Calculated properties

DFT-r2SCAN predicts that M'-LuTaO4 [P2/c] has a min. Ta–1NN distance of 1.874 Å and a longest Ta bond length in the first coordination shell of 2.205 Å. DFT-PBE gives LaTaO4 [P2/c] a min. Ta–1NN distance of 1.886 Å and a longest Ta bond length in the first coordination shell of 2.223 Å. DFT-PBEsol predicts that Ta2TiVC4 [C2/m] has a min. Ta–1NN distance of 2.187 Å and a longest Ta bond length in the first coordination shell of 2.203 Å. PBE+D3(BJ) gives TaPtSe4 [P2/m] a min. Ta–1NN distance of 2.564 Å and a longest Ta bond length in the first coordination shell of 2.607 Å. DFT-PBEsol gives monoclinic TaNbMo3 [#8] a min. Ta–1NN distance of 2.751 Å and a longest Ta bond length in the first coordination shell of 3.208 Å. DFT-PBEsol gives TaCr3VN5 [Cm] a min. Ta–1NN distance of 2.081 Å and a longest Ta bond length in the first coordination shell of 2.132 Å.